{"formula": "Ge₂Si₃Sn₅", "sg": "No. 160", "xc": "DFT (PBEsol)", "density of states within about 0.2 eV of the Fermi level [states/eV per atom]": 0.101}
{"formula": "intermetallic MnPd₂PtNi₄", "sg": "No. 123", "xc": "vdW-DF2", "density of states within about 0.2 eV of the Fermi level [states/eV per atom]": 1.377, "spin polarisation near the Fermi level [%]": -44.48, "largest spin moment on one atom [μB]": 3.449}
{"formula": "As₃GeInZn", "sg": "No. 8", "xc": "optB88-vdW", "density of states within about 0.2 eV of the Fermi level [states/eV per atom]": 0.030}
{"formula": "Ru5Au", "sg": "P4/mmm", "xc": "vdW-DF-cx", "density of states within about 0.2 eV of the Fermi level [states/eV per atom]": 1.113}
{"formula": "intermetallic CdHfRh₄Zn₂", "sg": "No. 123", "xc": "DFT-LDA", "density of states within about 0.2 eV of the Fermi level [states/eV per atom]": 0.385}
{"formula": "intermetallic TiV₂Cr", "sg": "No. 225", "xc": "r2SCAN meta-GGA", "density of states within about 0.2 eV of the Fermi level [states/eV per atom]": 1.604, "mean Fermi velocity [10⁵ m/s]": 3.515}
{"formula": "intermetallic MnFe₅Pt₂", "sg": "No. 47", "xc": "vdW-DF2", "remark": "doubtful: it relaxed to a cell whose proportions differ from the given one's by over 8%", "density of states within about 0.2 eV of the Fermi level [states/eV per atom]": 0.884, "spin polarisation near the Fermi level [%]": -52.17, "largest spin moment on one atom [μB]": 3.409}
{"formula": "chromium arsenide Cr₃As", "sg": "No. 223", "xc": "SOGGA", "density of states within about 0.2 eV of the Fermi level [states/eV per atom]": 0.779}
{"formula": "Ag2Li2MoO4", "sg": "C2/m", "xc": "DFT (PBEsol)", "density of states within about 0.2 eV of the Fermi level [states/eV per atom]": 0.119}
{"formula": "iridium aluminum boride Ir₃AlB", "sg": "No. 166", "case": "using the Ir₃InB cell parameters", "xc": "r2SCAN meta-GGA", "density of states within about 0.2 eV of the Fermi level [states/eV per atom]": 0.574}
{"formula": "TiTa2NiSi4", "sg": "Pmm2", "case": "at 3 GPa", "xc": "DFT-LDA", "density of states within about 0.2 eV of the Fermi level [states/eV per atom]": 0.665}
{"formula": "intermetallic ErTi₂Ga₄", "sg": "No. 139", "xc": "r2SCAN meta-GGA", "remark": "doubtful", "density of states within about 0.2 eV of the Fermi level [states/eV per atom]": 0.802, "spin polarisation near the Fermi level [%]": -15.83}